Calculated properties

When H loss from BHN(C(CH3)(NCH3))(CH3)* to give BN(C(CH3)(NCH3))(CH3)* + H* on the Ru(0001) facet is calculated with RPBE//rev-vdW-DF2, the activation barrier from the adsorbed reactant is 0.23 eV. When the reaction Ni(CH2CHCH2)(Cp)* → Ni(cyclo[CCHCHCHCH])(CH2CHCH2)* + H* on Si-terminated NiSi2(111) precovered with 5.2 I per nm² (surface cell area 1.15 nm²) is calculated with r²SCAN+rVV10//rev-vdW-DF2 (remark: the same calculation in rev-vdW-DF2 missed its lab check on clean surfaces' barriers; the surface itself rearranges; DFT didn't follow the whole path), the activation barrier from the adsorbed reactant is 2.23 eV and the energy of the transition state relative to the gas-phase reactant is 1.09 eV. When the reaction Al(C2H5)F2* → Al(C2H5)F* + F* on Al-terminated Al3Ta(110) is calculated with r²SCAN+rVV10//rev-vdW-DF2 (remark: the same calculation in rev-vdW-DF2 missed its lab check; the top lies below the separated reactants or products), the activation barrier from the adsorbed reactant is 0.76 eV and the energy of the transition state relative to the gas-phase reactant is -1.69 eV. We ran RPBE//rev-vdW-DF2 on SiI2CH3* → CH3* + SiI2* on Cu(111) (remark: the barrier may be too low, as DFT didn't follow the whole path) and found that its activation barrier from the adsorbed reactant is 1.58 eV.